Computed values

compound	space group	system	theory	result
NbCo2	Fd-3m	sodium atom occupying a niobium lattice site, 1 of 8 replaced	r²SCAN	near-Fermi-level density of states (DOS, window half-width ≈ 0.4 eV) 1.057 states/eV per atom; spin polarisation of the electronic states near the Fermi level -14.04 %; highest spin moment of any atom 1.701 μ_B
Nb6RhNi	Pm-3	neutral nickel antisite on the rhodium site, 32-atom simulation cell	SCAN	near-Fermi-level density of states (DOS, window half-width ≈ 0.4 eV) 0.934 states/eV per atom
CaCuO2	P4/mmm	Lu substituting for Ca, 1 in 8	AM05	near-Fermi-level density of states (DOS, window half-width ≈ 0.4 eV) 0.167 states/eV per atom
ordered NbSe1.5Te0.5	P-6m2	neutral vacancy on the tellurium sublattice, 36-atom simulation cell	vdW-DF-cx	near-Fermi-level density of states (DOS, window half-width ≈ 0.4 eV) 0.707 states/eV per atom
ScNi3Ga2	P63/mmc	-	HSE06	near-Fermi-level density of states (DOS, window half-width ≈ 0.4 eV) 0.341 states/eV per atom
SrCa2Zn2Si2	R-3m	neutral strontium antisite on the calcium site, 28-atom simulation cell	PBEsol	near-Fermi-level density of states (DOS, window half-width ≈ 0.4 eV) 0.478 states/eV per atom
rock-salt InSe	Fm-3m	-	MS1	near-Fermi-level density of states (DOS, window half-width ≈ 0.4 eV) 0.427 states/eV per atom
NbWS2Se2	P3m1	arsenic atom occupying a selenium lattice site (site 3 of 4), 1 of 16 replaced	GFN1-xTB (tight binding)	near-Fermi-level density of states (DOS, window half-width ≈ 0.4 eV) 0.615 states/eV per atom
V2NbMoS8	Imm2	-	rVV10	near-Fermi-level density of states (DOS, window half-width ≈ 0.4 eV) 0.470 states/eV per atom; spin polarisation of the electronic states near the Fermi level -21.60 %; highest spin moment of any atom 0.838 μ_B
TiPdZnAl	F-43m	-	LDA	near-Fermi-level density of states (DOS, window half-width ≈ 0.4 eV) 0.660 states/eV per atom
BaCu	R-3m	lanthanum atom occupying a barium lattice site, 1 of 14 replaced	r2SCAN+SOC	near-Fermi-level density of states (DOS, window half-width ≈ 0.4 eV) 0.792 states/eV per atom
La2Fe2CSi2	C2/m	-	PBEsol	near-Fermi-level density of states (DOS, window half-width ≈ 0.4 eV) 0.538 states/eV per atom; isotropic shear modulus μ (Hill approximation) 53.44 GPa; Young's modulus (Voigt–Reuss–Hill average) 136.0 GPa; isotropic Poisson ratio (VRH) 0.273; longitudinal wave velocity of the polycrystalline aggregate 5.187 km s⁻¹; shear sound speed (polycrystalline) 2.900 km s⁻¹
Mo6IrCu	Pm-3	-	WC	near-Fermi-level density of states (DOS, window half-width ≈ 0.4 eV) 1.007 states/eV per atom
CaMg3Zn8	Cm	neutral vacancy on the magnesium sublattice (next to 4 Mg and 12 Zn), 36-atom simulation cell	r²SCAN	near-Fermi-level density of states (DOS, window half-width ≈ 0.4 eV) 0.294 states/eV per atom
LaIr2GeP	Cmme	Si substituting for Ge, 1 in 6	N12	near-Fermi-level density of states (DOS, window half-width ≈ 0.4 eV) 0.586 states/eV per atom
Co2HfCSi	Cmcm	neutral hafnium antisite on the cobalt site, 30-atom simulation cell	r2SCAN+rVV10	near-Fermi-level density of states (DOS, window half-width ≈ 0.4 eV) 0.591 states/eV per atom
Ti5Mo2C7	R-3m	silicon atom occupying a carbon lattice site (site 4 of 4), x_Si = 14.3%	r²SCAN	near-Fermi-level density of states (DOS, window half-width ≈ 0.4 eV) 0.400 states/eV per atom
La2ScRh4Ge3	C222	gallium atom occupying a germanium lattice site (8-fold site), 1 of 9 replaced	PBEsol	near-Fermi-level density of states (DOS, window half-width ≈ 0.4 eV) 0.615 states/eV per atom
Ta3W4Mo	P4/mmm	Bi substituting for Ta (site 2 of 2), 1 in 12	HSE06	near-Fermi-level density of states (DOS, window half-width ≈ 0.4 eV) 0.477 states/eV per atom
Ta12Cr	R-3m	-	HSE12	near-Fermi-level density of states (DOS, window half-width ≈ 0.4 eV) 0.436 states/eV per atom
Ca2PdAl3	P63/mmc	sodium atom occupying a calcium lattice site, 1 of 12 replaced	r2SCAN+rVV10	near-Fermi-level density of states (DOS, window half-width ≈ 0.4 eV) 0.387 states/eV per atom
MgLaSn	P63/mmc	neutral vacancy on the magnesium sublattice, 36-atom simulation cell	r²SCAN	near-Fermi-level density of states (DOS, window half-width ≈ 0.4 eV) 0.368 states/eV per atom
ZrAl17B36	R-3m	-	optB88-vdW	near-Fermi-level density of states (DOS, window half-width ≈ 0.4 eV) 0.115 states/eV per atom
VTaC2	P3	Mo substituting for Ta (site 3 of 3), 1 in 9	HSE06	near-Fermi-level density of states (DOS, window half-width ≈ 0.4 eV) 0.345 states/eV per atom